Calculated properties

| crystal | space group | system | functional | remark | result |
|---|---|---|---|---|---|
| Mn2CoSn | F-43m, cubic | Cr_Mn (next to 4 Mn and 4 Sn), 1 in 16 | HSE06 | doubtful: the run may have ended in a false, metastable or unconverged electronic or spin state | near-Fermi-level density of states (DOS, window half-width ≈ 0.4 eV) 0.421 states/eV per atom; spin polarisation near the Fermi level -32.99 %; total spin magnetic moment of the cell 72.08 μ_B; maximum atom-resolved spin moment 4.043 μ_B |
| TaW3SSe7 | Pm, monoclinic | neutral v_Se (site 2 of 7), 24-atom cell | r²SCAN+rVV10 | - | near-Fermi-level density of states (DOS, window half-width ≈ 0.4 eV) 0.194 states/eV per atom |
| Y2VO5 | C2/c, monoclinic | - | r2SCAN | - | lattice constant a 15.05 angstrom; unit cell dimension b 6.830 angstrom; c 10.26 angstrom; lattice parameter β (conventional cell) 121.7 ° |
| PtPd9Ag2 | P4/mmm | neutral Ag vacancy, 24-atom cell, from the pure elements | vdW-DF3-opt1 | doubtful: it includes the strain energy of another functional's geometry | formation enthalpy 1.7 eV |
| Ba2Pd2Se3S | Pm, monoclinic | - | WC | - | E_form -1.3 eV per atom |
| IrCo | I41/amd, tetragonal | - | PET-OMat-S (machine-learned potential) | - | softest optical mode frequency at q = 0 (negative if unstable) 138.3 1/cm |
| Rh2Pt(1 0 0) | I4/mmm, tetragonal | 4.1 Å film | WC | - | vacuum work function 4.5 eV |
| ScCo6Ge6 | P6/mmm | - | r2SCAN | - | average volume per atom 13 Å³/atom |
| GaAl5P6 | R3 | neutral P vacancy (site 2 of 4), 48-atom cell | LDA | - | calculated largest gap near EF 1.270 eV; calculated HOMO-LUMO gap 0.055 eV |
| NbVC | P3m1, trigonal | S_C (next to 6 V), 1 in 12 | r2SCAN | - | lattice constant a 3.054 angstrom; c 14.21 angstrom; average bond length at the dopant site (6 nearest neighbors) 2.204 angstrom; volume change per atom 1.870 % |
| pyrite-type IrO2 | - | Si_O, 1 in 32 | HSE06 | - | energy of substitution 2.0 eV |
| YRh2B2C | - | (100) film, about 8 Å thick, with Pd for the outermost Rh | PBEsol | doubtful | near-Fermi-level density of states (DOS, window half-width ≈ 0.2 eV) 0.289 states/eV per atom |
| InGa2As3(1 0 0) | C2, monoclinic | 12.3 Å film | r2SCAN | - | surface energy per unit area 0.6 J m-2 |
| Ga3As2Sb(1 1 0) | Cmc21, orthorhombic | 8.1 Å film | PBEsol | - | ionization energy 5.0 eV |
| Hf3ZrC2 | R-3m, rhombohedral | Sc_Hf, 1 in 12 | PBEsol | - | energy of substitution 0.3 eV |
| Y3Pd2Ga | P4/mmm | - | r2SCAN | - | K0 85 GPa |